DFT results

r2SCAN+rVV10 with HSE06 band edges predicts that Fe on Ge's site in Ba2GeTe2Se2 (P21/m) has a zero-phonon line for electron capture in charge state 0 of 0.99 eV, a Franck-Condon shift dFC for capture of an electron by a center of charge 0 of 0.26 eV, an average phonon energy ⟨ħω⟩ for electron trapping at a defect of charge 0 of 19 meV, a HR factor S, lower limit (e⁻ capture, charge state 0) of 13.6, a classical barrier height Eb for radiationless electron capture at defect charge 0 of 0.50 eV and an emission peak energy for radiative electron capture in charge state 0 of 0.73 eV.
r2SCAN with HSE06 band edges predicts that a N vacancy in Be2 N3 P1 (Cmc2_1, orthorhombic) (8b position, fractional coordinates 0.16, 0.17, 0.38, optimal growth conditions for forming the defect) (remark: further charges may be stable) has a defect formation energy ΔHD,q (q = -3, EF = EV) of 18.44 eV.
r²SCAN gives the (121) face of yttrium copper silicide Y3Cu4Si4 (Immm, orthorhombic) (top layer Cu, then Si) a specific surface energy of 1.39 J/m^2.
r2SCAN with HSE06 band edges gives Al substituting for Si in Ge1 O4 Si1 (P3_121, trigonal) (remark: further charges may be stable) a PL FWHM (300 K, electron capture, initial charge 0) of 0.76 eV.
r2SCAN with HSE06 band edges gives Mg substituting for Na in NaLuS2 (sodium lutetium sulfide) (R-3m, rhombohedral) (growth conditions most conducive to defect formation) (remark: further charges may be stable) a defect formation energy ΔHD,q (q = +1, EF = EV) of -2.39 eV and a defect formation energy ΔHD,q (q = 0, EF = EV) of 0.84 eV.
r²SCAN predicts that the (10-11) surface of Ce3BeCrS7 (P63) (ending in S over half a plane of S and Cr, from the bulk band edges) has a VBM depth below vacuum of 5.25 eV.
r2SCAN with HSE06 band edges gives an Ag antisite on the Cd site in Ag1 Cd1 Cu1 S4 Si1 (I-4, tetragonal) (growth conditions most conducive to defect formation) a defect formation energy ΔHD,q (q = 0, EF = EV) of 0.93 eV and a defect formation energy ΔHD,q (q = -1, EF = EV) of 1.08 eV.
r2SCAN+rVV10 with HSE06 band edges gives F substituting for O in pyrophyllite dehydroxylate (Al2Si4O11) (1a site (0, 0, 0), most favorable growth conditions for the defect) (remark: further charges may be stable) a defect formation energy ΔHD,q (q = +1, EF = EV) of -3.10 eV, a defect formation energy ΔHD,q (q = 0, EF = EV) of 1.84 eV and a defect formation energy ΔHD,q (q = -1, EF = EV) of 6.60 eV.
r2SCAN with HSE06 band edges predicts that S substituting for F in 4M-yttrium fluoroselenide (2e Wyckoff site, (x, y, z) = (1.02, 0.25, 0.55)) has a PL FWHM (300 K, electron capture, initial charge 0) of 0.58 eV.
HSE predicts that the vacancy–vacancy complex (V_{C}–V_{Si}) in 4H-silicon carbide (P6_3mc, hexagonal) has a triple acceptor level (3−/2−) above Ev of 3.06 eV and a triple acceptor level (3−/2−) below Ec of 0.08 eV.
r²SCAN predicts that the (20-1) face of Ca-Ag-In compound Ca3Ag2In4 (C2/m, monoclinic) (top layer Ag, then Ca) has a work function of 3.59 eV.
r²SCAN predicts that the (11-20) face of barium manganese iridium oxide Ba2MnIr3O12 (R-3m, rhombohedral) (top layer half a layer of O, then half a layer of Ir, half a layer of O and Ba2MnIrO4) has a m_loc of the uppermost Ir sites of 0.23 μ_B and a m_loc of the uppermost Mn sites of 2.44 μ_B.